DFT results

WMoRu2 in P4/mmm, no. 123
functional: DFT (LDA)
remark: without LO-TO splitting
highest Γ-point phonon frequency: 221 cm^-1

TaHfMoRh in P4mm
functional: DFT-HSE06
minimum optical phonon frequency ω_min at the Γ point (imaginary modes negative): 62.49 cm^-1

Al2Ga2P2AsSb in Pmm2, no. 25
functional: GFN1-xTB (tight binding)
aggregate compressional wave velocity V_P: 5.165 km s⁻¹
transverse elastic wave velocity in the polycrystal: 2.760 km s⁻¹
θ_D^el: 322.1 K

K3Ga3S3Te2Se in P31m
functional: DFT (LDA)
computed band gap: 0.00 eV

AlSbO2 in C2/m
functional: DFT-PBEsol
cell parameter a: 5.218 Å
b: 3.012 Å
cell length c: 6.743 Å
volumetric mass density: 5.862 g/cc
average distance from each atom to its closest neighbor: 2.062 Å
mean interatomic distance between antimony and its 2 nearest neighbouring atoms: 2.321 Å

K2LaYO4 in P2/m, +1.12% shear strain between [010] and [001]
functional: DFT-r2SCAN
strain energy per atom: 0.226 meV/atom
σ_shear: 0.373 GPa

LiTiNO in P-6m2, no. 187
functional: DD-RSH-CAM
computed lowest direct bandgap: 2.113 eV

Ti8Mo2NiPt in I4/mmm, no. 139
functional: EAM (force field)
remark: doubtful: the cell is unstable against strain in DFT
incompressibility: 139 GPa

NaGaIn2I6 in R-3, no. 148
functional: r2SCAN+SOC
orientationally averaged effective hole mass (harmonic average): 2.615 m0

PtPbF6 in R-3, no. 148
functional: DFT-PBEsol
θ_D^el: 152.2 K

TaNbSb2 in Pmm2, no. 25
functional: DFT-HSE06
computed band gap: 0.00 eV

Al4SnSiSe2 in I-4, no. 82
functional: DFT-PBEsol
aggregate compressional wave velocity V_P: 5.194 km s⁻¹
transverse elastic wave velocity in the polycrystal: 2.818 km s⁻¹
θ_D^el: 320.4 K